Compound	Space group	Case	Functional	Remark	Result	observed
La₂Ir₂Cu	Immm	(1 0 0) surface, 6.4 Å thin film	BEEF-vdW	doubtful: it includes the strain energy of another functional's geometry	surface energy 1.15 J/m^2	-
Mg₂BeCdS₄	R3m	In_Cd (site 1 of 2), 1 of 6 replaced	DFT-LDA	doubtful: the moment doesn't fit the electron count, so bands are partly filled on this k-mesh	total magnetization of the cell 0.777 μ_B; largest atomic spin magnetic moment 0.145 μ_B	-
Cd₄SSe₂Te	I-42m	(1 0 0) surface, 6.1 Å thin film	PET-OMAD-S (machine-learned potential)	-	surface energy 0.31 J/m^2	-
Ta₇Mo	Pmmm	Ta_Mo⁰, supercell size: 32 atoms	GGA-PBEsol	-	DOS near E_F (about ±0.4 eV) 1.192 states/eV per atom	-
Si₆CSn₄Ge	P1	-	GGA-PBEsol	-	E_form 0.24 eV/atom	-
Ni₆Co₈AlRu	I4/mmm	-	r²SCAN	-	net magnetization 1.21 Bohr magnetons per atom	-
trirutile zinc tantalate	-	(1 0 0) surface, 4.7 Å thin film	HSE	-	calculated lowest direct band-gap energy E_dir 5.088 eV	bulk ZnTa2O6 (Pbcn): band gap = 4.36 eV
Ni₅Ga₂Sb	I4/mmm	(1 0 0) surface, 7.5 Å thin film	GGA-PBEsol	-	surface energy 1.65 J/m^2	-
tetragonal thallium monosulfide	I4/mcm	-	SevenNet-l3i5 (machine-learned potential)	-	E_form -0.22 eV/atom	formation enthalpy = -52.72 kJ/mol (298 K)
In₇Sn₅	Pmm2	-	DFT-LDA	-	DOS near E_F (about ±0.4 eV) 0.462 states/eV per atom	-
hcp Co	P63/mmc	(0001) surface, 6.0 Å film	PBEsol+DMFT	-	maximum long-time d-shell magnetic moment in the paramagnetic phase 0.972 μ_B; largest instantaneous d-shell magnetic moment 1.680 μ_B; quasi-particle mass in units of the bare band mass 2.537	-
ScRu₂Ga₂	P4/mbm	(1 0 0) surface, 10.6 Å thin film	r²SCAN	-	surface energy 2.21 J/m^2	-
TiPt₆Sn	P4/mmm	Pt_Sn⁰, 32 atoms per supercell, pure elements as reference	r²SCAN+D3(BJ)+SOC	doubtful: it includes the strain energy of another functional's geometry	E_f 1.52 eV	-
Nb2Co3Cu	R-3m	neutral Cu-on-Nb antisite, 24-atom cell, from the pure elements	GGA-PBEsol	doubtful: the cells may be in different spin or electronic states, so their differences needn't come from the stated change	E_f 0.63 eV	-
VMo₂	I4/mmm	Hᵢ⁰, supercell size: 27 atoms	r²SCAN+SOC	-	DOS near E_F (about ±0.4 eV) 0.514 states/eV per atom	-
strontium pyroniobate (Sr₂Nb₂O₇)	C2/m	(1 1 0) surface, 16.9 Å thin film	rMS-RPBEl	doubtful: it includes the strain energy of another functional's geometry	surface energy 0.34 J/m^2	-
HfNiAuAl	P-3m1	-	MACE-MPA-0 (machine-learned potential)	without LO-TO splitting	highest Γ-point phonon frequency 323 cm^-1	-
Ni₃Cu	P4/mmm	(1 1 0) surface, 3.5 Å thin film	r²SCAN+rVV10	-	surface energy 2.63 J/m^2	-
Sb₂SnSe₅	P1	V_Sb⁰ (site 1 of 2), 32 atoms per supercell, pure elements as reference	PET-OMat-S+D3(BJ) (machine-learned potential)	-	E_f 0.92 eV	-
β-tungsten diphosphide	-	Zn_W, 1 of 12 replaced	r²SCAN+D3(BJ)+SOC	doubtful: it includes the strain energy of another functional's geometry	energy of substitution 2.88 eV	-
UPd₂S₄	C2/c	-	LDA+U	doubtful	calculated widest band gap in the vicinity of the Fermi level 0.586 eV	-
Hf₃Ge₂	P4/mbm	Mg_Hf (4-fold site), 1 of 18 replaced	GGA-PBEsol	-	DOS near E_F (about ±0.4 eV) 0.567 states/eV per atom	-
Nb2AsP	P1	Mo substituting for Nb (site 1 of 4), 1 in 12	GGA-PBEsol	-	energy of substitution 0.86 eV	-
titanium orthosilicate (TiSiO₄)	F-43m	Al_Si, 1 of 4 replaced	GGA-PBEsol	-	energy of substitution 2.55 eV	-
Cu₃Zn	I4/mmm	Ga_Zn, 1 of 9 replaced	r²SCAN	-	DOS near E_F (about ±0.4 eV) 0.274 states/eV per atom	-
B8 aluminum monophosphide	-	Sn_P, 1 of 18 replaced	GGA-PBEsol	doubtful	energy of substitution 1.92 eV	-
Pb₆S₂Se₃Te	P3m1	Se_S⁰ (site 1 of 2), supercell size: 36 atoms	r²SCAN	-	average outward movement of the atoms coordinating the defect site 0.060 Å; largest atomic shift in the host crystal 0.061 Å	-
MoPt2-type WPt₂	-	Pb_W, 1 of 9 replaced	r²SCAN	-	DOS near E_F (about ±0.4 eV) 0.497 states/eV per atom	-
Rh₂CuAl	Fm-3m	(1 1 0) surface, 8.3 Å thin film	GGA-PBEsol	-	DOS near E_F (about ±0.2 eV) 0.953 states/eV per atom	-
CaRh2GeP	I4mm	(100) surface, 8.0 Å film	GGA-PBEsol	-	surface energy 1.50 J/m^2	-
AuBiO₂	-	(001) slab, with a thickness of about 12 Å, orientation given in the ordered crystal's own axes	DFT-LDA	-	electron affinity χ 3.72 eV	-
Ba2As	Pnma	Ge substituting for As, 1 in 8	GGA-PBEsol	-	energy of substitution 0.98 eV	-